| crystal | system | theory | remark | photon energy of vertical emission on electron capture at charge +2, if radiative [eV] | vertical photoionisation energy for electron release from charge state +1 [eV] |
|---|---|---|---|---|---|
| monoclinic HfO2 | N interstitial, N↑ − N↓ equivalent to 1 μB at q = +2 and 0 μB at q = +1 | HSE06 hybrid DFT | such energies were too low in their lab check | 1.64 | 5.52 |